Simulation summary

Calculations on a Cl atom (bonded to Al, and to Hf of the surface) of intact adsorbed AlMe2Cl on amorphous HfO2 with 6.7 F per nm² (coverage 0.84 per nm²) with PBEsol ΔSCF on r2SCAN+rVV10 geometries (remark: not checked against measurements; one small patch, and a learned potential made the glass; the surface is metastable, as it has a lower form) yield an E_B(Cl 2p3/2) minus E_B of Cl bonded to Al in gaseous AlMe2Cl of -0.71 eV. Calculations on a Cl atom (bonded to Al of the surface; one of 2 alike) of reacted Cl2 (split into 2 × Cl (on Al)) on bare Al(111) (coverage 0.91 per nm²) with PBEsol ΔSCF on r2SCAN+rVV10 geometries (remark: not checked against measurements; other products may be lower) yield a Cl 2p3/2 XPS BE shift (ref. Cl bonded to Cl in Cl2 gas, adsorbate-free surface WF added) of -5.67 eV. Calculations on a Cl atom (bonded to Al; one of 2 alike) of intact adsorbed AlMeCl2 on trimethylsilylated α-cristobalite SiO2(101) (2.4 OSiMe3/nm², 2.4 OH/nm²) (surface concentration Γ = 0.61 nm⁻²) with r2SCAN ΔSCF on r2SCAN+rVV10 geometries (remark: not checked against measurements; one of several forms of this termination) yield a core-level Cl 2p3/2 binding-energy shift (relative to Cl bonded to Al in gaseous AlMeCl2) of -2.25 eV, an initial-state part of the Cl 2p3/2 shift (relative to Cl bonded to Al in gaseous AlMeCl2) of -1.18 eV and a final-state (screening) part of the Cl 2p3/2 shift (relative to Cl bonded to Al in gaseous AlMeCl2) of -1.07 eV. With r2SCAN ΔSCF on r2SCAN+rVV10 geometries, we obtain for a Cl atom (bonded to Si of the surface; one of 2 alike) of reacted NbCl5 (split into Cl3Nb (on Co and Si) and 2 × Cl (on Si)) on bare CoSi2(111), ending in a Si-Co-Si trilayer (coverage 0.91 per nm²) (remark: not checked against measurements; other products may be lower) a ΔE_B(Cl 2p3/2) + Φ(adsorbate-free surface), relative to the average over 5 Cl bonded to Nb in gaseous NbCl5 of -2.31 eV, an initial-state part of the Cl 2p3/2 shift (relative to Cl bonded to Nb in gaseous NbCl5, a mean over 5 such atoms, after adding the adsorbate-free surface's work function) of -0.27 eV and a final-state (screening) part of the Cl 2p3/2 shift (relative to Cl bonded to Nb in gaseous NbCl5, a mean over 5 such atoms, after adding the adsorbate-free surface's work function) of -2.04 eV. With HSE06 ΔSCF on r2SCAN+rVV10 geometries, we obtain for a Cl atom (in Cl5W; bonded to W; Cl-W 2.31 Å) of reacted WCl6 (split into Cl5W (on O and Zr) and Cl (on Zr)) on bare monoclinic ZrO2(-111) (coverage 0.75 per nm²) (remark: not checked against measurements; other products may be lower; less sure, as electrons probably drifted into a level that the hole pulls down) a Cl 2p3/2 core-level shift (CLS) from the line of Cl bound to W in gas-phase WCl6 of -1.34 eV. Calculations on a Cl atom (in Cl3Si; bonded to Si; one of 2 alike) of reacted SiCl4 (split into Cl3Si (on Pd) and Cl (on Pd)) on bare Pd(111) surface (surface concentration Γ = 0.95 nm⁻²) with RPBE ΔSCF on r2SCAN+rVV10 geometries (remark: not checked against measurements; other products may be lower) yield a Cl 2p3/2 binding energy shift relative to Cl bonded to Si in gas-phase SiCl4 (work function of the adsorbate-free surface added) of -3.21 eV. Calculations on a Cl atom (bonded to 3 Ir of the surface) of the adsorbed product of the step MoCl4* → MoCl3* + Cl* (earlier: MoCl5 dissociates at its bond to Cl) on bare Ir(111) surface (surface concentration Γ = 0.98 nm⁻²) with r2SCAN ΔSCF on r2SCAN+rVV10 geometries (remark: not checked against measurements; the product may have lower forms) yield a Cl 2p3/2 binding energy shift relative to Cl bonded to H in gas-phase HCl (work function of the adsorbate-free surface added) of -3.19 eV, a Cl 2p3/2 BE shift, initial-state part (adsorbate-free surface WF added, reference: Cl bonded to H in gas-phase HCl) of 1.63 eV and an electronic relaxation part of the work-function-corrected chlorine 2p3/2 XPS shift vs. Cl attached to H in HCl vapour (Φ of the adsorbate-free surface added) of -4.82 eV. Calculations on a Cl atom (in Cl4Ta; bonded to Ta, and to Ti of the surface; Cl-Ta 2.43 Å, Cl-surface Ti 2.43 Å; one of 2 alike) of reacted TaCl5 (split into Cl4Ta (on Si and Ti) and Cl (on Ti)) on pristine (001) facet of C54-type TiSi2 (surface concentration Γ = 0.64 nm⁻²) with PBEsol ΔSCF on r2SCAN+rVV10 geometries (remark: not checked against measurements; the thin slab distorts; the surface is metastable, as it has a lower form; other products may be lower) yield a ΔE_B(Cl 2p3/2) + Φ(adsorbate-free surface), relative to the average over 5 Cl bonded to Ta in gaseous TaCl5 of -2.72 eV.